Si3N4, struck N lattice atom, β-Si3N4 lattice, site on a triad axis, 3-fold coordinated by Si, cell size 182 atoms, temperature 0 K, knock-on ca. 3° off a neighbour-to-site bond vector, aimed 58° off a bonded neighbour, inclined 92° to the c direction, N atom at a lateral offset of 1.2 Å and a forward distance of 2.5 Å, one event with 17.2 eV transferred to the struck atom / r²SCAN molecular dynamics / number of vacant N sites left 1 / number of vacant Si sites left 0.00 / number of atoms left out of place (interstitial, shifted or on another element's site) 2 / number of atoms that took a like atom's site 1 / final distance of the struck atom from its site 3.0 Å